r²SCAN run on TiRh5Ga2 (space group I4/mmm) finished: elastic constant (C11) = 350 GPa, elastic constant (C12) = 146 GPa, elastic constant (C13) = 194 GPa, elastic constant (C33) = 305 GPa, elastic constant (C44) = 144 GPa, elastic constant (C66) = 126 GPa